Crystal	Case	Method	Remark	Result
an adlayer of NO on Hf/N-terminated HfN(100)	1.03 nm² cell	optB88-vdW//rev-vdW-DF2	not checked against measurements; the surface itself rearranges; at best metastable in rev-vdW-DF2; a structure isn't fully relaxed; may be far too high, as forms that rebuild the surface were set aside	adsorption energy per adsorbate averaged over the adlayer, 7.8 per square nanometre, negative if bound -2.67 eV
MoSi2(10-11) surface reaction SiIOH* → SiOH* + I* (hexagonal crystal structure, Si-terminated slab)	-	optB88-vdW//rev-vdW-DF2	not checked against measurements; the surface itself rearranges	ΔE_rxn (species adsorbed separately) -0.47 eV
aqueous cleavage of the Si-Si bond of Si(AsH2)(SiH3)(OH)-SiH3 (a cluster model of silicon with arsenic) by OH⁻	1 M etchant, 3 more waters treated explicitly, associative channel	B3LYP-D4/C-PCM	this method missed its lab check	G(top) − G(bottom) at 25 °C for the two points that set the ωB97M-V barrier 70.0 kJ/mol
P42/nmc-phase Hf0.5Zr0.5O2 whose cation sites are 6.25% Ho and whose O sites are 1.56% vacant, the vacancies compensating the dopant	no applied stress, one SQS realization with cell contents Hf15Zr15Ho2O63	HSE06	not checked against measurements	shortest pseudocubic lattice parameter 5.084 angstrom; intermediate pseudocubic lattice parameter 5.092 angstrom; pseudocubic long-axis length 5.174 angstrom